compound; space group; case; functional; onset of strong absorption (10 per μm) [eV]; reflectance at 589 nm [%]; refractive index at 589 nm; extinction coefficient at 589 nm; refractive index at 193 nm; extinction coefficient at 193 nm
AuAl3In2Se8; P-4; on the lattice of AgAl3In2Se8; HLE16; 2.921; 19.93; 2.605; 0.133; 2.337; 1.420